bare Rh(111) slab, surface Rh atom (bonded to 9 Rh, and to N of the adsorbate; 0.1 Å above the adsorbate-free surface's top heavy atom; one of 4 alike) beside the adsorbed product of the step N2H4 → NH2* + NH2* (N2H4 dissociates at its N-N bond), coverage 1.01 per nm²
functional: PBEsol ΔSCF on r²SCAN+rVV10 geometries
remark: the product may have lower forms
binding energy of the Rh 3d5/2 photoemission line (zero at the Fermi level, calibrated using one measured line): 307.12 eV
Rh 3d5/2 binding energy shift relative to the substrate peak: -0.09 eV